Simulation summary

crystal & case & theory & remark & peak cross-section of the O K-edge absorption (1st of 4 peaks) [Mb] & peak cross-section of the O K-edge absorption (2nd of 4 peaks) [Mb] & peak cross-section of the O K-edge absorption (3rd of 4 peaks) [Mb] & peak cross-section of the O K-edge absorption (4th of 4 peaks) [Mb] \\
\hline
amorphous In-Ga-Zn oxide (In:Ga:Zn = 2:1:1) & O atom (neighbours Ga at 1.87 Å (which has 4 O), Zn at 1.96 Å (4 O), In at 2.21 Å (6 O), In at 2.59 Å (6 O)), defect-free, quenched sample 7, 1 eV broadening, energy scale calibrated to ZnO's measured peak & r2SCAN with a full core hole & not checked against measurements; a learned potential made the glass & 1.03 & 0.84 & 0.86 & 0.36 \\